Simulation summary

## molybdenum sulfoselenide (MoSeS) (space group P-3m1)
the RPA on a reaction (on r2SCAN's orbitals) results
RPA energy released on O2 uptake: 3.77 eV per molecule

## 2H α-indium sesquiselenide
the RPA on a reaction (on r2SCAN's orbitals, with some energies from r2SCAN+rVV10) results
remark: with the correction of another form of a product
RPA energy released on O2 uptake: 4.07 eV per molecule

## SbAsS3 (space group P-1)
the RPA on a reaction (on r2SCAN's orbitals) results
RPA energy released on O2 uptake: 3.82 eV per molecule

## BaPd2S4 (space group P21/m)
the RPA on a reaction (on r2SCAN's orbitals) results
RPA energy released on O2 uptake: 4.78 eV per molecule